First-principles data

O_i near the a-HfO$_2$/a-In$_2$O$_3$ interface, distance to interface 2 = 3.0 Å, in a-HfO$_2$, local coordination 3 Hf + 1 O at q = 0, 3 Hf at q = -2 by TASK (remark: one site in one model; the same calculation in HSE06 missed its lab check) => transition level above valence band of amorphous In2O3 (0/-2) 1.11 eV